Simulation summary

With PBEsol ΔSCF on r²SCAN+rVV10 geometries, we obtain for a C atom (bonded to 3 H and Zn, and to Mo of the surface) of intact adsorbed ZnMe2 on pristine molybdenum (110) substrate (0.89 nm⁻² coverage) (remark: not checked against measurements; at best metastable, as a reacted form is lower) a ΔBE C 1s + φ (ref. C bonded to 3 H and Zn in gaseous ZnMe2, φ of the adsorbate-free surface) of -1.58 eV.
Calculations on Cd migration by the vacancy mechanism in RhAl (space group Pm-3m) (on Rh's site, paired with a vacancy of Rh) with DFT-r2SCAN (remark: this method missed its lab check; may not be converged with the cell's size; an upper bound) yield an activation energy of diffusion at a fixed vacancy concentration of 3.33 eV.
With HSE06 on r²SCAN+rVV10 geometries, we obtain for o-Hf0.5Zr0.5O2 (Pca2₁, polar) ((101) thin film, in-plane biaxial strain +1%, one Hf16Zr16O64 quasirandom supercell, homogeneous ferroelectric switching along the Pbcm path in which O²⁻ penetrates the cation planes) (remark: not checked against measurements) a ferroelectric switching barrier of 198.3 meV per formula unit.
With r²SCAN+rVV10, we obtain for the reaction O-Co(C5H5)* + NH3 → O-Co(NH2)* + CpH (co-reactant's ligand exchange; following O-H* + CoCp2 → O-Co(C5H5)* + CpH; the grafted Co is bonded to one O and one OH of the surface) on α-cristobalite SiO2(101) with 4.9 single silanols per nm² (1.63 nm² cell) (remark: the reference surface isn't in its lowest form) a zero-point correction to Ea from the adsorbed state of -0.09 eV.